Computed values

| Crystal | System | Theory | p contribution to the site's PAW-sphere spin magnetisation [electrons] |
|---|---|---|---|
| α-quartz silica | oxygen-site sulfur, charge +1, spin 1/2, about C1 symmetry, nucleus: O with 2 Si at 1.62 Å, 2.93 Å from the atom with the most spin | DFT-HSE06 | 0.017 |